Simulation summary

crystal, space group, theory, result
tetragonal HfMn3Ta2, "P4/mmm, tetragonal", MACE-MPA-0 (machine-learned potential), polycrystalline shear modulus in the Voigt-Reuss-Hill approximation 108.3 GPa; polycrystalline Young's modulus (Hill) 279.5 GPa; second-order elastic constant C11 404.2 GPa; second-order elastic constant C12 136.3 GPa; second-order elastic constant C13 133.5 GPa; second-order elastic constant C33 389.7 GPa
orthorhombic CGeTi3, "Cmcm, orthorhombic", SevenNet-l3i5 (machine-learned potential), polycrystalline shear modulus in the Voigt-Reuss-Hill approximation 68.57 GPa; polycrystalline Young's modulus (Hill) 178.6 GPa; Poisson's ratio from the Hill-averaged bulk and shear moduli 0.302; longitudinal wave speed cL in a polycrystal 6.679 km/s; isotropic aggregate VS 3.555 km/s; Debye temperature from elastic wave velocities 491.0 K
tetragonal AgAsIn2Se2, "I-4m2, tetragonal", PET-OMAD-S (machine-learned potential), polycrystalline shear modulus in the Voigt-Reuss-Hill approximation 17.25 GPa; polycrystalline Young's modulus (Hill) 46.57 GPa; second-order elastic constant C11 80.34 GPa; second-order elastic constant C12 31.28 GPa; second-order elastic constant C13 44.28 GPa; second-order elastic constant C33 65.05 GPa
monoclinic Ba3S6SnSr2, "C2, monoclinic", PET-MAD-S 1.6 (machine-learned potential), polycrystalline shear modulus in the Voigt-Reuss-Hill approximation 24.80 GPa; polycrystalline Young's modulus (Hill) 62.32 GPa; highest Γ-point phonon frequency of the simulation cell 246.8 cm^-1; Ba5SnS6–Sr5SnS6 mixing energy (C2/m endmembers as reference) 6.674 meV/atom; Poisson's ratio from the Hill-averaged bulk and shear moduli 0.256; longitudinal wave speed cL in a polycrystal 4.277 km/s
orthorhombic AuCa4N2Sn, "Amm2, orthorhombic", PET-MAD-S 1.6 (machine-learned potential), polycrystalline shear modulus in the Voigt-Reuss-Hill approximation 30.66 GPa; polycrystalline Young's modulus (Hill) 77.21 GPa; Poisson's ratio from the Hill-averaged bulk and shear moduli 0.259; longitudinal wave speed cL in a polycrystal 4.353 km/s; isotropic aggregate VS 2.482 km/s; Debye temperature from elastic wave velocities 297.6 K
rhombohedral La6MoO12, "R-3, rhombohedral", DFT (PBEsol), polycrystalline shear modulus in the Voigt-Reuss-Hill approximation 53.84 GPa; polycrystalline Young's modulus (Hill) 142.2 GPa; second-order elastic constant C11 205.2 GPa; second-order elastic constant C12 107.3 GPa
tetragonal Ag5Cu, "P4/mmm, tetragonal", EAM (force field), polycrystalline shear modulus in the Voigt-Reuss-Hill approximation 32.85 GPa; polycrystalline Young's modulus (Hill) 89.63 GPa; second-order elastic constant C11 167.2 GPa; second-order elastic constant C12 67.33 GPa; second-order elastic constant C13 98.63 GPa; second-order elastic constant C33 126.8 GPa
trigonal Ca6Cl6O2S, "P-31m, trigonal", MACE-MPA-0+D3(BJ) (machine-learned potential), polycrystalline shear modulus in the Voigt-Reuss-Hill approximation 15.46 GPa; polycrystalline Young's modulus (Hill) 39.75 GPa; highest Γ-point phonon frequency of the simulation cell 339.4 cm^-1; Ca2SCl2–Ca2OCl2 mixing energy (P-3m1 endmembers as reference) 22.30 meV/atom; Poisson's ratio from the Hill-averaged bulk and shear moduli 0.286